First-principles data

Li2Mg2P3O9N [#198], vacant oxygen site (Va_O), site 12b at 0.01 0.89 0.21 / r²SCAN with HSE06 band edges (remark: further charges may be stable) / zero-phonon line (ZPL) for electron capture at q = +2 4.79 eV / Franck-Condon shift dFC for capture of an electron by a center of charge +2 3.59 eV / mean phonon energy Eph for capture of an electron by the +2 charge state 29 meV / HR factor S, lower limit (e⁻ capture, charge state +2) 123.4 / classical electron capture barrier ΔEb (initial charge +2) 0.10 eV / luminescence peak if a centre of charge +2 captures an electron radiatively 1.20 eV
ordered Ga0.5Al1.5O3 [#2], aluminum interstitial (Al_i) / r²SCAN with HSE06 band edges (remark: further charges may be stable) / E_ZPL (hole capture, initial charge +1) 3.81 eV / Franck–Condon relaxation energy on hole trapping by the +1 charge state 1.43 eV / mean phonon energy of the q → q + 1 hole-capture transition with q = +1 84 meV / lower limit on the Huang–Rhys factor for hole capture by a center of charge +1 17.0 / classical hole capture barrier (q = +1) 0.99 eV / vertical emission energy for radiative hole capture by the +1 state 2.38 eV